Simulation summary

[r²SCAN] Ca4Pd4Si3 (space group No. 15), structure optimized with r2SCAN, axes chosen so that a > c > b: mean Fermi velocity v_F = 4.20 ×10⁵ m/s
[r²SCAN] Zr5AlPb3 (space group P63/mcm), r2SCAN structure: mean Fermi velocity v_F = 3.39 ×10⁵ m/s
[r2SCAN + spin-orbit coupling] TlCu4S3 (space group No. 123), r2SCAN-relaxed structure: mean Fermi velocity v_F = 2.81 ×10⁵ m/s
[HSE06] LiRhGa2 (space group Fm-3m), r2SCAN structure: mean Fermi velocity v_F = 11.2 ×10⁵ m/s
[r²SCAN] Pt5AgSi (space group No. 123), r2SCAN-relaxed structure: mean Fermi velocity v_F = 6.15 ×10⁵ m/s
[r2SCAN + spin-orbit coupling] Sc2RuSi2 (space group No. 12), structure optimized with r2SCAN, axes chosen so that a > c > b: mean Fermi velocity v_F = 2.47 ×10⁵ m/s
[r2SCAN + spin-orbit coupling] SrPd2As2 (space group No. 139), r2SCAN-relaxed structure: mean Fermi velocity v_F = 6.98 ×10⁵ m/s
[HSE06] VCoB3 (space group No. 63), r²SCAN meta-GGA geometry, axes labelled b, a, c from longest to shortest: mean Fermi velocity v_F = 4.61 ×10⁵ m/s
[r2SCAN + spin-orbit coupling] Heusler Ni2ZrAl, r2SCAN-relaxed structure (remark: the lattice has imaginary phonons at 295 K in one or more functionals): mean Fermi velocity v_F = 3.95 ×10⁵ m/s
[r2SCAN + spin-orbit coupling] SrZnSi (space group P63/mmc), r2SCAN structure: mean Fermi velocity v_F = 4.59 ×10⁵ m/s
[LAK] SrPtSn (space group No. 62), r2SCAN-relaxed structure, b < a < c: mean Fermi velocity v_F = 5.95 ×10⁵ m/s
[r²SCAN] ScRe2 (space group No. 194), r2SCAN-relaxed structure: mean Fermi velocity v_F = 4.61 ×10⁵ m/s
[r²SCAN] MoNiP8 (space group No. 163), r2SCAN-relaxed structure: mean Fermi velocity v_F = 3.19 ×10⁵ m/s
[r2SCAN + spin-orbit coupling] LaAuGe (space group No. 186), r2SCAN-relaxed structure: mean Fermi velocity v_F = 4.05 ×10⁵ m/s
[LAK] BaPt5 (space group No. 191), r2SCAN-relaxed structure: mean Fermi velocity v_F = 5.62 ×10⁵ m/s
[PBEsol] Pd5Ga3 (space group Pbam), r2SCAN structure, axes c < a < b: mean Fermi velocity v_F = 4.61 ×10⁵ m/s
[LAK] lanthanum nickel borocarbide (space group No. 139), r2SCAN-relaxed structure: mean Fermi velocity v_F = 5.16 ×10⁵ m/s
[r2SCAN + spin-orbit coupling] B1 lanthanum monoselenide, r2SCAN-relaxed structure (remark: without dispersion, so weakly bound layers or chains may lie too far apart): mean Fermi velocity v_F = 7.49 ×10⁵ m/s
[LAK] zirconium tin carbide MAX phase, r2SCAN-relaxed structure: mean Fermi velocity v_F = 7.50 ×10⁵ m/s
[LAK] MoNiP (space group P-62m), r2SCAN structure: mean Fermi velocity v_F = 2.37 ×10⁵ m/s
[r²SCAN] Pd3Bi2S2 (space group C2/m), r2SCAN structure, axes c < b < a: mean Fermi velocity v_F = 6.45 ×10⁵ m/s
[r²SCAN] L12 Zr3Al, r2SCAN-relaxed structure: mean Fermi velocity v_F = 4.16 ×10⁵ m/s
[LAK] LuRhGe (space group Pnma), r2SCAN structure, axes b < a < c: mean Fermi velocity v_F = 4.48 ×10⁵ m/s
[r2SCAN + spin-orbit coupling] Pt3Ge2 (space group No. 63), r²SCAN meta-GGA geometry, axes labelled b, c, a from longest to shortest: mean Fermi velocity v_F = 6.75 ×10⁵ m/s
[r2SCAN + spin-orbit coupling] LaCoAl4 (space group No. 51), structure optimized with r2SCAN, axes chosen so that a > c > b: mean Fermi velocity v_F = 3.75 ×10⁵ m/s
[LAK] SnNb3S6 (space group P6322), r2SCAN structure: mean Fermi velocity v_F = 3.83 ×10⁵ m/s
[HSE06] TlMo3Te3 (space group No. 176), r2SCAN-relaxed structure (remark: without dispersion, so weakly bound layers or chains may lie too far apart; its Fermi surface is small, so slight doping could change this greatly; this method found a gap on its coarse mesh, which may be false): mean Fermi velocity v_F = 8.37 ×10⁵ m/s
[HSE06] Ta5GeB2 (space group No. 140), r2SCAN-relaxed structure: mean Fermi velocity v_F = 5.92 ×10⁵ m/s
[HSE06] ReGa3 (space group P42/mnm), r2SCAN structure: mean Fermi velocity v_F = 2.72 ×10⁵ m/s
[PBEsol] Lu2AlSi2 (space group Immm), r2SCAN structure, axes a < b < c: mean Fermi velocity v_F = 5.86 ×10⁵ m/s
[PBEsol] Zr3As2 (space group No. 62), structure optimized with r2SCAN, axes chosen so that a > c > b: mean Fermi velocity v_F = 2.65 ×10⁵ m/s
[r2SCAN + spin-orbit coupling] TaNi2TeSe (space group Pnma), r2SCAN structure, axes b < a < c (remark: without dispersion, so weakly bound layers or chains may lie too far apart): mean Fermi velocity v_F = 3.49 ×10⁵ m/s